Calculated properties

1. short-circuited Al(111)/wurtzite AlN(0001)/Al(111) capacitor, 8 cation planes thick, fcc Al strained to fit the film, abrupt single-domain model, polarized from bottom to top, with one N vacancy in the layer of cation plane 2 from the bottom, one per 58 Å², neutral cell, planes counted from the interface that the polarization points away from: r²SCAN+rVV10 (remark: not checked against measurements; an electrode reconstructed) band shift due to the defect at cation plane 7, relative to E_F -0.15 eV, band shift due to the defect at cation plane 8, relative to E_F -0.04 eV